DFT results

Compound & Symmetry & Case & Method & Remark & Result & experiment \\
\hline
CuRhNi2Al2 & Amm2 & - & MACE-MPA-0 (machine-learned potential) & - & G$_{VRH}$ 62.49 GPa; modulus of elasticity (Hill average) 165.4 GPa; VRH Poisson's ratio 0.323; longitudinal wave velocity of the polycrystalline aggregate 5.673 km/s; polycrystalline transverse sound velocity 2.899 km/s; Debye temperature from elastic constants 415.9 K & - \\
zinc-blende SrO & #216 & - & N12 & - & G$_{VRH}$ 16.16 GPa; modulus of elasticity (Hill average) 44.82 GPa; E − E$_{rocksalt}$ 149.8 meV/atom; polycrystalline transverse sound velocity 2.000 km/s; Debye temperature from elastic constants 242.8 K & SrO (Fm-3m): shear modulus = 58.7 GPa; SrO (cubic, Fm-3m): Young's modulus = 143 GPa (293 K, polycrystal average from single-crystal data); SrO (phase not stated): transverse speed of sound = 3.584 km/s (80 K, Hill average of single-crystal elastic constants); SrO (rock salt, Fm-3m): Debye temperature = 438.1 K (298 K, from elastic constants, Hill average of single-crystal elastic constants, ultrasonic pulse) \\
FeAu5 & Cmmm & - & EAM (force field) & not the ground state & G$_{VRH}$ 39.92 GPa; modulus of elasticity (Hill average) 111.4 GPa; VRH Poisson's ratio 0.396; longitudinal wave velocity of the polycrystalline aggregate 3.578 km/s; polycrystalline transverse sound velocity 1.488 km/s; Debye temperature from elastic constants 199.0 K & - \\
Au3Ag6In2 & C2/m & - & MACE-MPA-0 (machine-learned potential) & - & G$_{VRH}$ 20.67 GPa; modulus of elasticity (Hill average) 57.35 GPa; VRH Poisson's ratio 0.388; longitudinal wave velocity of the polycrystalline aggregate 3.079 km/s; polycrystalline transverse sound velocity 1.319 km/s; Debye temperature from elastic constants 167.3 K & - \\
α-GaAgO$_{2}$ & #166 & - & SevenNet-l3i5 (machine-learned potential) & - & G$_{VRH}$ 43.40 GPa; modulus of elasticity (Hill average) 117.7 GPa; C11 205.5 GPa; C12 75.64 GPa; C13 80.80 GPa; C33 389.1 GPa & - \\
SrCo$_{3}$B & #74 & - & MACE-MPA-0 (machine-learned potential) & - & G$_{VRH}$ 38.44 GPa; modulus of elasticity (Hill average) 101.3 GPa; VRH Poisson's ratio 0.318; longitudinal wave velocity of the polycrystalline aggregate 4.866 km/s; polycrystalline transverse sound velocity 2.512 km/s; Debye temperature from elastic constants 339.5 K & - \\
K$_{2}$Li$_{2}$HfS$_{4}$ & #12 & on the lattice of K2Li2HfSe4 & PBEsol & - & G$_{VRH}$ 14.86 GPa; modulus of elasticity (Hill average) 35.80 GPa; VRH Poisson's ratio 0.204; longitudinal wave velocity of the polycrystalline aggregate 3.575 km/s; polycrystalline transverse sound velocity 2.179 km/s & - \\
In$_{5}$GaAs$_{2}$Sb$_{4}$ & #6 & - & PET-OMAD-S (machine-learned potential) & - & G$_{VRH}$ 11.47 GPa; modulus of elasticity (Hill average) 32.20 GPa; VRH Poisson's ratio 0.403; longitudinal wave velocity of the polycrystalline aggregate 3.159 km/s; polycrystalline transverse sound velocity 1.273 km/s; Debye temperature from elastic constants 146.7 K & - \\
Sc2Co3Fe & P63/mmc & - & r2SCAN & doubtful & G$_{VRH}$ 36.30 GPa; modulus of elasticity (Hill average) 100.0 GPa; C11 185.5 GPa; C12 137.4 GPa; C13 84.23 GPa; C33 241.0 GPa & - \\
TiFeCoIn & #216 & - & MACE-MPA-0 (machine-learned potential) & - & G$_{VRH}$ 63.76 GPa; modulus of elasticity (Hill average) 165.4 GPa; C11 189.4 GPa; C12 108.6 GPa; C44 86.62 GPa; VRH Poisson's ratio 0.297 & - \\
MgZn$_{5}$Se$_{2}$Te$_{4}$ & #156 & - & PET-OMat-S (machine-learned potential) & - & G$_{VRH}$ 19.64 GPa; modulus of elasticity (Hill average) 51.19 GPa; C11 70.19 GPa; C12 32.57 GPa; C13 24.55 GPa; C33 87.37 GPa & - \\
Hf2MoPb & P4/mmm & - & MACE-MPA-0 (machine-learned potential) & - & G$_{VRH}$ 33.32 GPa; modulus of elasticity (Hill average) 90.33 GPa; C11 204.0 GPa; C12 87.44 GPa; C13 99.60 GPa; C33 90.99 GPa & - \\
La$_{2}$Li$_{3}$AlSn$_{4}$ & #115 & - & PET-OMAD-S (machine-learned potential) & - & G$_{VRH}$ 28.64 GPa; modulus of elasticity (Hill average) 72.24 GPa; C11 84.23 GPa; C12 37.35 GPa; C13 33.03 GPa; C33 78.92 GPa & - \\
Co$_{2}$NiPd & #11 & - & PET-OMat-S (machine-learned potential) & - & G$_{VRH}$ 80.36 GPa; modulus of elasticity (Hill average) 207.8 GPa; VRH Poisson's ratio 0.293; longitudinal wave velocity of the polycrystalline aggregate 5.317 km/s; polycrystalline transverse sound velocity 2.877 km/s; Debye temperature from elastic constants 416.4 K & - \\
InGaPSb & #156 & - & SevenNet-0 (machine-learned potential) & - & G$_{VRH}$ 18.21 GPa; modulus of elasticity (Hill average) 48.25 GPa; C11 72.43 GPa; C12 34.54 GPa; C13 29.96 GPa; C33 78.69 GPa & - \\
H$_{4}$MnSb$_{3}$NS$_{6}$ & #146 & - & PBEsol & - & G$_{VRH}$ 14.33 GPa; modulus of elasticity (Hill average) 35.31 GPa; C11 51.82 GPa; C12 19.63 GPa; C13 8.95 GPa; C33 30.21 GPa & - \\
HgMg7S6Se2 & P3m1 & - & PET-OMat-S (machine-learned potential) & - & G$_{VRH}$ 17.28 GPa; modulus of elasticity (Hill average) 46.57 GPa; C11 75.40 GPa; C12 42.60 GPa; C13 34.54 GPa; C33 84.77 GPa & - \\
Ir$_{3}$RuCu$_{2}$ & #99 & - & SevenNet-l3i5 (machine-learned potential) & - & G$_{VRH}$ 74.31 GPa; modulus of elasticity (Hill average) 196.7 GPa; C11 318.9 GPa; C12 122.0 GPa; C13 157.3 GPa; C33 198.1 GPa & - \\
YAgO$_{2}$ & #194 & - & PBEsol & - & G$_{VRH}$ 30.87 GPa; modulus of elasticity (Hill average) 85.14 GPa; C11 177.6 GPa; C12 63.23 GPa; C13 83.06 GPa & - \\
ZnSc$_{2}$GeN$_{4}$ & #121 & - & PBEsol & - & G$_{VRH}$ 48.45 GPa; modulus of elasticity (Hill average) 131.6 GPa; C11 190.2 GPa; C12 141.8 GPa; C13 131.7 GPa & - \\
TiCo4Cu & F-43m & - & MACE-MPA-0 (machine-learned potential) & - & G$_{VRH}$ 75.23 GPa; modulus of elasticity (Hill average) 199.9 GPa; C11 271.7 GPa; C12 155.3 GPa; C44 89.32 GPa; VRH Poisson's ratio 0.328 & - \\
MnFePd$_{2}$ & #139 & on the lattice of TiFePd2 & SevenNet-l3i5 (machine-learned potential) & - & G$_{VRH}$ 38.58 GPa; modulus of elasticity (Hill average) 104.3 GPa; C11 127.5 GPa; C12 112.8 GPa; C13 80.85 GPa; C33 282.3 GPa & - \\
MgAl$_{2}$Se$_{4}$ & #46 & C2 order & PET-OMat-S (machine-learned potential) & - & G$_{VRH}$ 20.96 GPa; modulus of elasticity (Hill average) 53.26 GPa; highest Γ-point phonon frequency of the simulation cell 399.1 cm^-1; total-energy difference E − E(ordered P$\bar{4}$2m) 28.18 meV/atom; VRH Poisson's ratio 0.270; longitudinal wave velocity of the polycrystalline aggregate 4.282 km/s & - \\
HfV$_{4}$CN$_{4}$ & #160 & - & MACE-MPA-0 (machine-learned potential) & - & G$_{VRH}$ 108.8 GPa; modulus of elasticity (Hill average) 285.2 GPa; C11 371.4 GPa; C12 160.3 GPa; C13 192.2 GPa; C33 446.6 GPa & - \\